DFT (r2SCAN) gives CoPdZn2 (space group Fm-3m) an E_form of -0.25 eV/atom. DFT (r2SCAN) gives CN3OsRe (space group #4) an E_form of 0.53 eV/atom. DFT (r2SCAN) gives CoMn2Zn (space group #44) an E_form of -0.12 eV/atom. DFT (r2SCAN) predicts that Ag2O5Zn2 (space group #33) has an E_form of -0.71 eV/atom. DFT (r2SCAN) gives Fe2Ga2Ge3 (space group #115) an E_form of 0.00 eV/atom. DFT (r2SCAN) gives FNW (space group #14) (NM calculation) an E_form of -1.31 eV/atom. DFT (r2SCAN) predicts that Ag6LaTi (space group #156) has an E_form of -0.11 eV/atom. DFT (r2SCAN) gives CaMg3Nb5 (space group #156) an E_form of 0.37 eV/atom.